Simulation summary

Crystal	Case	Method	Remark	Result
HfO$_2$ (amorphous, 6.7 surface F per nm²)	C atom (bonded to 3 H and C; one of 2 alike) of intact adsorbed iPrOH, areal coverage of 0.84 per square nanometer	r²SCAN ΔSCF on r²SCAN+rVV10 geometries	not checked against measurements; one small patch, and a learned potential made the glass; the surface is metastable, as it has a lower form; a bond of the surface opens	core-level C 1s binding-energy shift (relative to C bonded to 3 H and C in gaseous iPrOH, a mean over 2 such atoms) 0.19 eV; initial-state part of the C 1s shift (relative to C bonded to 3 H and C in gaseous iPrOH, a mean over 2 such atoms) 1.03 eV; final-state (screening) part of the C 1s shift (relative to C bonded to 3 H and C in gaseous iPrOH, a mean over 2 such atoms) -0.84 eV
hydroxylated α-Al2O3(0001), with 15.3 bridging OH per nm²	C atom (in a molecule with no bond to the surface; bonded to 2 H, O and C; one of 3 alike) of intact adsorbed (3-aminopropyl)triethoxysilane, coverage 0.73 per nm²	PBEsol ΔSCF on r²SCAN+rVV10 geometries	not checked against measurements	core-level C 1s binding-energy shift (relative to C bonded to 2 H, O and C in gaseous APTES) -0.55 eV
Co(0001) (clean surface)	C atom (in C2H5; bonded to 3 H and C, and to Co of the surface) of the adsorbed product of the step ZnEt2 → ZnEt* + Et*, areal coverage of 1.19 per square nanometer	RPBE ΔSCF on r²SCAN+rVV10 geometries	not checked against measurements; the product may have lower forms	core-level C 1s binding-energy shift (relative to C bonded to 3 H and C in gaseous ZnEt2, after adding the adsorbate-free surface's work function) -0.91 eV
Mo(110) (clean surface)	C atom (bonded to 3 H and N; one of 9 alike) of intact adsorbed Ta(NMe2)5, areal coverage of 0.89 per square nanometer	PBEsol ΔSCF on r²SCAN+rVV10 geometries	not checked against measurements; partly dissociated, with a bond stretched by over 18%; at best metastable, as a reacted form is lower	core-level C 1s binding-energy shift (relative to C bonded to 3 H and N in gaseous Ta(NMe2)5, after adding the adsorbate-free surface's work function) -0.51 eV
clean TiN(100)	C atom (in C2H6In; bonded to 3 H and In; one of 2 alike) of the adsorbed product of the step InMe3 → InMe2* + Me*, areal coverage of 0.86 per square nanometer	PBEsol ΔSCF on r²SCAN+rVV10 geometries	not checked against measurements; the product may have lower forms	core-level C 1s binding-energy shift (relative to C bonded to 3 H and In in gaseous InMe3, after adding the adsorbate-free surface's work function) -2.79 eV
bare β-Si3N4(10-10)	C atom (bonded to 3 H and C; C-C 1.53 Å) of intact adsorbed ZnEt2, coverage 0.76 per nm²	HSE06 ΔSCF on r²SCAN+rVV10 geometries	not checked against measurements; at best metastable, as a reacted form is lower	core-level C 1s binding-energy shift (relative to C bonded to 3 H and C in gaseous ZnEt2) -1.32 eV
W(110) (clean surface)	C atom (bonded to 3 H and C; one of 4 alike) of intact adsorbed Hf(NEtMe)4, areal coverage of 0.67 per square nanometer	RPBE ΔSCF on r²SCAN+rVV10 geometries	not checked against measurements; the hole is probably overscreened in this small cell; a charge-transfer final state, so the main line may lie higher	core-level C 1s binding-energy shift (relative to C bonded to 3 H and C in gaseous Hf(NEtMe)4, after adding the adsorbate-free surface's work function) 0.01 eV
Au(111) (clean surface)	C atom (in CH3; bonded to 3 H, and to Au of the surface) of the adsorbed product of the step AlMe3 → AlMe2* + Me*, areal coverage of 0.86 per square nanometer	r²SCAN ΔSCF on r²SCAN+rVV10 geometries	not checked against measurements; the real surface's full reconstruction is left out; the product may have lower forms	core-level C 1s binding-energy shift (relative to C bonded to 3 H and Al in gaseous AlMe3, after adding the adsorbate-free surface's work function) -1.47 eV; initial-state part of the C 1s shift (relative to C bonded to 3 H and Al in gaseous AlMe3, after adding the adsorbate-free surface's work function) 1.91 eV; final-state (screening) part of the C 1s shift (relative to C bonded to 3 H and Al in gaseous AlMe3, after adding the adsorbate-free surface's work function) -3.38 eV